* SrO on GaP: r2SCAN with hybrid band edges (remark: a learned potential made the glass; this method failed its lab check) conduction band offset (CBO, SrO relative to GaP) 0.543 eV
* trigonal Pd7Pt2 (space group P-31m): r2SCAN + spin-orbit coupling MCA constant 1.64 MJ/m³, E_MAE 0.15 meV per magnetic atom, μ₀H_a 12 T, magnetic hardness parameter √(K/(μ₀M_s²)) 4.27, theoretical limit of the magnetic energy product (BH)_max 23 kJ/m³
* cubic TiV3 (space group Fm-3m): r2SCAN paramagnetic Curie temperature θ_p -730 K
* hexagonal MnFe3 (space group P6_3/mmc): r2SCAN + spin-orbit coupling MCA constant -0.24 MJ/m³, E_MAE -0.018 meV per magnetic atom
* Ag2SnTeS2 (space group Imm2), F on Te's site: HSE06 (0/+) thermodynamic transition level above the valence band edge 0.45 eV, (0/+) thermodynamic transition level below the conduction band edge 0.49 eV, (−/0) thermodynamic transition level above the valence band edge 0.61 eV, (−/0) thermodynamic transition level below the conduction band edge 0.33 eV
* glassy Zr0.3333O0.6667, Co incorporated on the Zr site (Co_{Zr}), mean over sites: HSE06 (remark: this method missed its lab check; a learned potential made the glass; only 1 of 6 sites gave a value) unrelaxed charge transition level from E_VBM, 0 → +1 in the 0 geometry -0.23 eV, 0 → +1 charge transition level below the conduction band bottom, atoms fixed in the relaxed structure of charge state 0 5.38 eV
* rhombohedral TlAgFe2Cl8 (space group R-3): r2SCAN + spin-orbit coupling μ_orb of Fe (spins ∥ [0.12 0.18 1]) 0.027 μ_B, μ_orb of Fe (spins ∥ [−0.03 1 −0.01]) 0.030 μ_B
* trigonal Rb3CaHg2Cl9 (space group P-3m1): r2SCAN+rVV10 Hg-site V_zz 0.00 ×10²¹ V/m²
* tetragonal LaMg2PtGe (space group I4mm): r2SCAN Pt-site V_zz -22.2 ×10²¹ V/m², Pt-site field-gradient asymmetry parameter 0.00
* monoclinic Ag2Zn3F8 (space group C2/m), Zn interstitial (Zn_{i}): r2SCAN with HSE06 band edges (remark: further charges may be stable) (0/2+) thermodynamic transition level below the conduction band edge 0.81 eV
* trigonal barium zinc niobium oxide (Ba3ZnNb2O9) (space group P-3m1), Nb vacancy defect (Vac_{Nb}), in the growth that favours it most: r2SCAN with HSE06 band edges formation energy with the Fermi level at midgap 3.74 eV
* amorphous Sb13As11Se57.8Te18.2: a learned potential (remark: the network and its density may be an artifact of the potential) ⟨r⟩ 2.323
* Pm-3n W(111) on R-3m KTbS2(0001): r2SCAN+rVV10 shortest nearest-neighbor distance across the interface 3.42 Å, interfacial dipole energy 2.49 eV
* orthorhombic NbAuB (space group Cmcm): r2SCAN Au-site V_zz -3.00 ×10²¹ V/m², Au-site field-gradient asymmetry parameter 0.41
* PrCo4B4 (space group P42/n): r2SCAN average Co Bader charge 0.03 e
* tetragonal CaY2Zn2 (space group P4/mbm): r2SCAN Zn-site V_zz 3.25 ×10²¹ V/m², Zn-site field-gradient asymmetry parameter 0.60, magnitude of the Zn quadrupole coupling constant 9.59 MHz, position of the highest-frequency peak in the zinc NQR spectrum 2.71 MHz
* RbTlRhF6 (space group P312): r2SCAN shifted to the HSE06 gap absorption coefficient at 589 nm from direct transitions 0.0093 per μm, ideal solar cell efficiency η (thickness L = 0.5 μm, direct absorption) 7.1 %
* tetragonal Sr2CuFeO3S (space group P4/nmm): r2SCAN + spin-orbit coupling orbital contribution to the Fe magnetic moment with spins oriented along the c axis 0.017 μ_B, m_orb(Fe) for M ∥ [110] 0.018 μ_B
* tetragonal BaCaSi (space group P4/nmm): r2SCAN + spin-orbit coupling (remark: The undoped crystal's own electrons and holes change the coefficient by 10 μV/K or more up to 10¹⁸ per cm³ at 300 K, up to 10²⁰ at 600 K and up to 10²⁰ at 900 K, and the second set's often at heavier doping and lower temperature too. Those values, of which some even have their sign reversed, hang on the gap, and on giving electrons and holes the same relaxation time. r2SCAN usually makes a gap too narrow. HSE06 gives these bands a gap of 0.44 eV) intrinsic S_cc(300 K) -13 uV/K
* orthorhombic indium(II) sulfide (InS) (space group Pnnm), electrons: HSE06 + spin-orbit coupling thermopower at 900 K for a doping level of 1e+18 cm⁻³ -589 uV/K, thermopower at 900 K for a doping level of 1e+19 cm⁻³ -392 uV/K, thermopower at 900 K for a doping level of 1e+21 cm⁻³ -101 uV/K
* hexagonal trisodium antimonide (space group P6_3/mmc), electrons: HSE06 + spin-orbit coupling largest ratio of power factor to scattering time at 900 K with a thermopower of at least 100 μV/K in magnitude 6.4 ×10¹⁰ W/(m K² s)
* hexagonal Nb3VSe6 (space group P6_322): r2SCAN + spin-orbit coupling MCA constant 0.030 MJ/m³, E_MAE 0.037 meV per magnetic atom
* GaBr (space group C2/m): r2SCAN+rVV10 shifted to the HSE06 gap absorption coefficient at 589 nm from direct transitions 15 per μm
* Hf(SO4)2 (space group Pnma), at 300 K: r2SCAN median heat-carrier MFP 7.4 nm, median τ_ph (heat carriers) 3.0 ps